DFT results

Crystal  Case  Theory  Remark  Result
amorphous In-Ga oxide (In:Ga = 2:1)  O atom (neighbours Ga at 1.83 Å (which has 4 O), In at 2.14 Å (7 O), In at 2.33 Å (5 O); H at 2.24 Å; 2.24 Å from the defect) at an O vacancy holding one H (charge -1; as H on metal; the missing O was bonded to 2 In and 1 Ga; nearest metals Ga at 1.6 Å, In at 1.9 Å, In at 2.4 Å, In at 3.1 Å and Ga at 3.1 Å)  HSE06 ΔSCF on r2SCAN geometries  not checked against measurements; a learned potential made the glass; metals trap two of the electrons, and in HSE06 such forms are almost never as stable as charge +1; without the cell's charged background, about 0.2 eV higher per unit of positive charge  core-level O 1s binding-energy shift (relative to its element's mean in the defect-free film) -0.21 eV
amorphous In-Ga-Zn oxide (In:Ga:Zn = 3:1:1)  O atom (neighbours Ga at 1.85 Å (which has 4 O), Ga at 1.87 Å (4 O), In at 2.12 Å (5 O); 2.42 Å from the defect) at an O vacancy (charge +2; the missing O was bonded to 2 In and 1 Ga; nearest metals Ga at 2.1 Å, In at 2.2 Å, In at 2.3 Å, In at 3.2 Å and Zn at 3.3 Å)  r2SCAN ΔSCF  not checked against measurements; a learned potential made the glass; includes a lasting rearrangement of the glass; without the cell's charged background, about 0.2 eV higher per unit of positive charge  core-level O 1s binding-energy shift (relative to its element's mean in the defect-free film) 0.65 eV
a-SiO2-coated a-InGaZnO4  O atom (bonded to 3 Si at 1.74 to 1.77 Å; 4.5 Å from the defect's centre; 5.7 Å into the amorphous SiO2 from the interface) at an O vacancy (charge +2; 3.2 Å into the amorphous SiO2 from the interface) in a stack  r2SCAN ΔSCF on HSE06 geometries  atoms' shifts narrowly missed their lab check; one small model of the interface; includes a wider rearrangement of the stack; atoms move off their sites; not converged with the cell's size  core-level O 1s binding-energy shift (relative to the same atom without the defect) 3.20 eV
a-Al2O3-coated a-In3GaZn2O8  O atom (bonded to 1 Ga at 1.88 Å, 2 Zn at 1.95 to 2.05 Å and 1 In at 2.31 Å; 5.3 Å from the defect's centre; 6.9 Å into the amorphous In3GaZn2O8 from the other interface) at an O vacancy with added 2 F (charge 0; 6.6 Å into the amorphous In3GaZn2O8 from the interface) in a stack  HSE06 ΔSCF  atoms' shifts narrowly missed their lab check; one small model of the interface; includes a wider rearrangement of the stack  core-level O 1s binding-energy shift (relative to the mean line inside the amorphous In3GaZn2O8 without the defect) 1.18 eV
amorphous InGaZnO4 of low density (5.53 g/cm³)  O atom (of a hydroxyl; neighbours Zn at 1.96 Å (which has 5 O), Ga at 2.10 Å (5 O), Zn at 2.40 Å (5 O); H at 0.973 Å; 0.97 Å from the defect) at interstitial H (charge +1; as a hydroxyl; nearest metals Zn at 2.4 Å, Ga at 2.7 Å, Zn at 2.8 Å, Ga at 2.8 Å and Zn at 2.9 Å)  HSE06 ΔSCF on r2SCAN geometries  a learned potential made the glass; without the cell's charged background, about 0.2 eV higher per unit of positive charge  core-level O 1s binding-energy shift (relative to its element's mean in the defect-free film) 0.90 eV
amorphous 4:1:1 indium-gallium-zinc oxide  O atom (neighbours Zn at 2.05 Å (which has 4 O), In at 2.15 Å (5 O), In at 2.16 Å (6 O), In at 2.41 Å (6 O); 2.56 Å from the defect) at an O vacancy (charge +2; the missing O was bonded to 3 In and 2 Zn; nearest metals In at 2.3 Å, Zn at 2.5 Å, In at 2.5 Å, Zn at 2.5 Å and In at 2.6 Å)  LAK ΔSCF on r2SCAN geometries  not checked against measurements; a learned potential made the glass; includes a lasting rearrangement of the glass; without the cell's charged background, about 0.2 eV higher per unit of positive charge  core-level O 1s binding-energy shift (relative to its element's mean in the defect-free film) 0.10 eV
Al2O3 film on the Al0.25Ga0.75N(0001) substrate  O atom (bonded to 2 Al at 1.82 to 1.83 Å and 1 Ga at 1.95 Å; 2.5 Å from the defect's centre; 1.0 Å into the amorphous Al2O3 from the interface at the Ga face (0001) of Al0.25Ga0.75N) at an O vacancy (charge +1; spin moment 1 μB; 3.0 Å into the amorphous Al2O3 from the interface at the Ga face (0001) of Al0.25Ga0.75N) in a stack  PBEsol ΔSCF on HSE06 geometries  atoms' shifts narrowly missed their lab check; one small model of the interface; the glass has partly ordered; the mean of any spin-split line  core-level O 1s binding-energy shift (relative to the mean line inside the amorphous Al2O3 without the defect) -0.12 eV
beta-gallia  Hf incorporated on the Ga sublattice adjacent to a native O interstitial (Hf_Ga–O_i), charge +1, on the Ga site with 6 O at 1.94 to 2.07 Å and the O site with 3 Ga at 1.84 to 1.94 Å, atom: O with 1 O at 1.54 Å, 1 Ga at 2.05 Å and 1 Hf at 2.12 Å, part of the defect  HSE06 ΔSCF on r2SCAN geometries  such values missed their lab check  core-level O 1s binding-energy shift (relative to the mean over O's sites in the perfect crystal) 2.22 eV